First-principles data

BaAgScTe3 (Cmcm) | DFT (r2SCAN) | magnetization M: 0.00 μB/atom
Ga1 Ir3 O8 (Immm) | DFT (r2SCAN) | E_f: -1.16 eV atom⁻¹
ZrO2 (Pca21) | an optimally tuned hybrid (PBE-based) | tuned short-range Fock exchange fraction α: 24.0 % | spread of the Wannier function used for tuning: 1.11 Å²
Cu1 Sb3 Zr2 (P2₁/m) | r2SCAN+rVV10 | B0: 92 GPa
Cd1 Fe3 Mg4 O48 P16 (P1̄) | r2SCAN+U | density: 3.10 g/cm³ | energy relative to competing phases: 4 meV atom⁻¹
Ga2 Hf3 Ta1(100) slab (Fmm2) | DFT (r2SCAN) | surface formation energy: 2.24 J/m²
As2 Bi4 Se3 (P3̄m1), Mg on the Bi site | the study of a defect (r2SCAN+rVV10, against HSE06's band edges) | formation energy of the defect with the Fermi level at mid-gap, under growth conditions that favour it: 0.83 eV
Cr1 O2 Sn1(011̄2) slab (R3̄m) | DFT (r2SCAN) | surface formation energy: 0.83 J/m²
Ba3SrTi4O12 (I4mm) | r2SCAN+rVV10 | magnetization M: 0.00 μB/atom
Ti8Mo2Rh (C2/m) | DFT (r2SCAN) | density: 6.33 g/cm³ | energy relative to competing phases: 31 meV atom⁻¹ | E_coh: 5.12 eV atom⁻¹ | DOS at the Fermi level: 0.98 per eV per atom
Li3Pt3As2 (Cmcm) | DFT (r2SCAN) | E_f: -0.63 eV atom⁻¹
HfCl (R-3m), (0001) surface | DFT (r2SCAN) | surface formation energy: 0.03 J/m²
BaNiAl4 (Cmcm), (110) surface, no spin | DFT (r2SCAN) (remark: perhaps lowered by a distortion) | surface formation energy: 0.65 J/m²
BaBAsO5 (P3121), (10-10) surface | r2SCAN+rVV10 | IP: 7.01 eV
GaGeO3 (P-31m) | hybrid DFT (HSE06) | calculated minimum direct energy gap: 4.00 eV | density: 5.08 g/cm³ | energy relative to competing phases: 33 meV atom⁻¹
ZnHf6N4 (Cmcm), neutral N vacancy, N-rich | DFT (r2SCAN) | defect formation enthalpy ΔHf: 3.38 eV